{"compound": "SiO2", "space_group": "P6322", "method": "r²SCAN+rVV10", "effective mass of electrons [m0]": 0.56, "experiment": "SiO2 (amorphous): electron mass = 0.5 m_e (film, tunnelling effective mass, thermally grown thin oxide, Fowler-Nordheim tunnelling)"}
{"compound": "Ti5RuFe4", "space_group": "P4/mmm", "system": "+2.4% uniaxial strain along [110], other dimensions held", "method": "DFT-r2SCAN", "mean nearest-neighbour (NN) spacing [angstrom]": 2.565, "min. Ru–1NN distance [angstrom]": 2.614, "longest center-to-vertex distance in the Ru coordination polyhedron [angstrom]": 2.655}
{"compound": "CaBi2SnO6", "space_group": "P-6m2", "method": "SevenNet-l3i5 (machine-learned potential)", "remark": "without LO-TO splitting", "maximum zone-center phonon frequency (no LO-TO splitting) [cm-1]": 619}
{"compound": "monoclinic PdGe2", "space_group": "C2/m", "method": "DFT-r2SCAN", "average nearest-neighbor distance at the 11-coordinate Pd site [angstrom]": 2.894}
{"compound": "orthorhombic CuCoSnSe4", "space_group": "Imma", "system": "under biaxial strain of +2% in the (001) plane", "method": "HSEsol", "calculated minimum vertical band gap [eV]": 0.812}
{"compound": "trigonal Al2Ga2N3As", "space_group": "P3m1", "method": "DFT-r2SCAN", "theoretical density [g/cc]": 4.804, "mean nearest-neighbour (NN) spacing [angstrom]": 1.971, "lattice constant a [angstrom]": 3.330, "length of lattice vector c [angstrom]": 11.17, "average nearest-neighbor distance at the 4-coordinate N site [angstrom]": 1.983}
{"compound": "hexagonal CaHgSn", "space_group": "P63/mmc", "method": "SG4", "calculated band-gap energy [eV]": 0.00}
{"compound": "triclinic C18H16N2O4", "space_group": "P-1", "method": "r²SCAN+D3(BJ)", "remark": "doubtful", "hole effective mass mh* harmonically averaged over directions [m0]": 4.290}
{"compound": "monoclinic Ni2Pd8Ga", "space_group": "C2/m", "system": "ferromagnetic order", "method": "DFT-PBEsol", "volume per atom [Å^3/atom]": 13.8}
{"compound": "monoclinic Pt4AgPdGe2", "space_group": "Cm", "method": "PET-OMAD-S (machine-learned potential)", "bulk elastic modulus [GPa]": 175}
{"compound": "tetragonal AgAl3Bi2Se2", "space_group": "P-4m2", "system": "external pressure of 2 GPa", "method": "DFT-HSE06", "calculated band-gap energy [eV]": 0.51}
{"compound": "monoclinic ordered Bi2S1.5Te1.5", "space_group": "Cm", "system": "under biaxial strain of +3% in the (0001) plane", "method": "r²SCAN+D3(BJ)", "lattice constant a [angstrom]": 7.484, "lattice parameter b [angstrom]": 4.320, "length of lattice vector c [angstrom]": 19.32, "theoretical density [g/cc]": 7.050, "mean nearest-neighbour (NN) spacing [angstrom]": 2.982, "min. Te–1NN distance [angstrom]": 3.037}
{"compound": "AgPSe2", "space_group": "R-3m", "method": "MACE-MPA-0 (machine-learned potential)", "shear modulus (VRH average) [GPa]": 20.12, "E_Hill [GPa]": 54.27, "elastic stiffness coefficient c11 [GPa]": 97.73, "elastic stiffness coefficient c12 [GPa]": 41.54, "elastic stiffness coefficient c13 [GPa]": 46.21, "elastic stiffness coefficient c33 [GPa]": 77.14}
{"compound": "tetragonal CoNi3Ge2", "space_group": "P4mm", "method": "PET-OMat-S (machine-learned potential)", "bulk elastic modulus [GPa]": 168}
{"compound": "TiMn2Se6", "space_group": "P-3m1", "method": "mBEEF", "DOS near EF (about ±0.2 eV) [states/eV per atom]": 0.266, "spin polarisation near the Fermi level [%]": 61.18, "maximum spin magnetic moment on a single atom [Bohr magnetons]": 3.358}
{"compound": "rhombohedral Sc3Y2Ga2N7", "space_group": "R3m", "method": "DFT-r2SCAN", "effective mass of electrons [m0]": 0.40}
{"compound": "rhombohedral NaSc2SbO6", "space_group": "R3", "method": "DFT-HSE06", "volume per atom [Å^3/atom]": 12.2}
{"compound": "monoclinic Sr2PbO2S2", "space_group": "C2/m", "method": "HSE12s", "calculated band-gap energy [eV]": 2.24}
{"compound": "Zr3NbMg2C2", "space_group": "P3m1", "method": "LAK", "DOS near EF (about ±0.2 eV) [states/eV per atom]": 0.716}
{"compound": "Sc2Pt9Ga", "space_group": "P4/mmm", "method": "DFT-r2SCAN", "elastic stiffness coefficient c33 [GPa]": 318.9, "elastic stiffness coefficient c44 [GPa]": 107.9, "isotropic Poisson ratio (VRH)": 0.323, "polycrystalline longitudinal sound velocity [km/s]": 4.499, "transverse elastic wave velocity in the polycrystal [km/s]": 2.299, "θD^el [K]": 307.8}
{"compound": "tetragonal Mn3Ru3Pt2Ni2", "space_group": "P4mm", "method": "PET-OMat-S (machine-learned potential)", "remark": "not the ground state", "bulk elastic modulus [GPa]": 190}
{"compound": "trigonal CaV2O6 (calcium metavanadate)", "space_group": "P-31m", "method": "DFT-PBEsol", "remark": "doubtful", "effective mass of electrons [m0]": 2.61}
{"compound": "orthorhombic Y3Co3In", "space_group": "Cmcm", "method": "DFT-HSE06", "remark": "doubtful: it relaxed to a cell whose proportions differ from the given one's by over 8%", "calculated band-gap energy [eV]": 0.00}
{"compound": "orthorhombic Pb2MgS3", "space_group": "Amm2", "method": "DFT-PBEsol", "formation energy from the elements [eV atom⁻¹]": -0.73}
{"compound": "orthorhombic Ta2NbIr3Ga3", "space_group": "Amm2", "system": "Amm2 site ordering, fraction of unlike pairs = 0%", "method": "DFT-r2SCAN", "lattice constant a [angstrom]": 2.922, "lattice parameter b [angstrom]": 12.85, "length of lattice vector c [angstrom]": 7.415, "theoretical density [g/cc]": 14.79, "mean nearest-neighbour (NN) spacing [angstrom]": 2.658}
{"compound": "tetragonal LaAsSb", "space_group": "P4/nmm", "method": "PET-OMat-S (machine-learned potential)", "volume per atom [Å^3/atom]": 27.8}
{"compound": "orthorhombic V2WSi6", "space_group": "C222", "system": "uniaxial strain ∥ [001]: -1%", "method": "DFT-r2SCAN", "longest center-to-vertex distance in the W coordination polyhedron [angstrom]": 2.664, "mean transverse normal strain [%]": 0.211}
{"compound": "monoclinic VWRu2Ni4Si10", "space_group": "C2", "method": "OFR2", "DOS near EF (about ±0.4 eV) [states/eV per atom]": 0.296}
{"compound": "tetragonal Fe2PtCo2NiGa2", "space_group": "P-4m2", "method": "vdW-DF-cx", "total magnetic moment per atom [Bohr magnetons per atom]": 0.99}
{"compound": "tetragonal CSe2 (carbon diselenide)", "space_group": "P42/mnm", "system": "external pressure of 3 GPa", "method": "r²SCAN+rVV10", "remark": "without LO-TO splitting", "maximum zone-center phonon frequency (no LO-TO splitting) [cm-1]": 1299}
{"compound": "orthorhombic Hf3Co6B3Si2Ge", "space_group": "Fmm2", "method": "MVS", "DOS near EF (about ±0.4 eV) [states/eV per atom]": 0.529}
{"compound": "monoclinic Zr2TiPtSe8", "space_group": "P2/m", "system": "external pressure of 2 GPa", "method": "r²SCAN+D3(BJ)", "longest center-to-vertex distance in the Zr coordination polyhedron [angstrom]": 2.678, "(V − V0)/V0 [%]": -5.127}